First-principles data

| compound | symmetry | method | splitting between the top valence band and the next same-spin band [eV] |
|---|---|---|---|
| SrCrAmO₄ | I4mm | r²SCAN+U | 0.07 |